{"formula": "Sr2MgRuO6", "sg": "R-3, #148", "xc": "DFT-r2SCAN", "calculated VBM-to-CBM gap of the insulating spin channel [eV]": 1.10}
{"formula": "Fr2NaInBr6", "sg": "Fm-3m, #225", "xc": "r2SCAN+rVV10 shifted to the HSE06 gap", "E_onset (direct absorption, α = 10/μm) [eV]": 4.45, "α at 589 nm (direct transitions only) [per μm]": 0.00, "ideal solar cell efficiency for a 0.5 μm thick absorber with direct absorption only [%]": 1.5}